compound & space group & case & method & V/N [Å3/atom] \\
\hline
GeSn3O8 & No. 115 & - & rigid-ion Morse (force field) & 12.5 \\
Ga4PAs3 & Amm2 & +1.5% biaxial strain in the (001) plane & GFN1-xTB (tight binding) & 24.0 \\
LaBiAl2O6 & No. 155 & - & optB88-vdW & 11.2 \\
Pb2SnHgTe4 & No. 123 & under biaxial strain of +3% in the (110) plane & DFT (PBEsol) & 32.9 \\